alpha-silicon nitride (P31c, no. 159) / PBEsol (remark: doubtful: it includes the strain energy of another functional's geometry) / heat of formation -1.3 eV per atom [experiment: formation enthalpy = -828.9 kJ/mol (α)]
In10Sb3PAs6 (P1, no. 1) / rSCAN (remark: doubtful: it includes the strain energy of another functional's geometry) / heat of formation -0.3 eV per atom
MgCdSe2 (I-42d) / PBEsol / heat of formation -0.9 eV per atom
Ga13C2 (R-3m, no. 166) / PBE+D3(BJ) (remark: doubtful: it includes the strain energy of another functional's geometry) / heat of formation 0.2 eV per atom